interstitial C near the SiO2/4H-SiC interfaces on both polar faces, 2.4 Å into the 4H-SiC from interface 2, the C face, (000-1), of 4H-SiC against SiO2, bonded to 2 C at charge +2, bonded to 2 C + 2 Si at charge -2 by HISS (remark: one site in one model; one charge is only metastable; the same calculation in HSE06 missed its lab check) -> transition level above valence band of 4H-SiC (-1/-2) 3.69 eV